1. elementary step N2H4* → NH2NH* + H* on the Ru(10-15) surface precovered by 1.2 chd nm⁻², 1.69 nm² cell, chd: 1,3-cyclohexadiene: harmonic transition-state theory on r2SCAN+rVV10//rev-vdW-DF2 (remark: the same calculation in rev-vdW-DF2 missed its lab check on clean surfaces' barriers) log10 k_f(200 °C) in s⁻¹ 7.8, log10 k_f(300 °C) in s⁻¹ 8.7, log10 k_f(400 °C) in s⁻¹ 9.4, log10 k_b (s⁻¹ per site, unit coverages) at 300 °C 0.2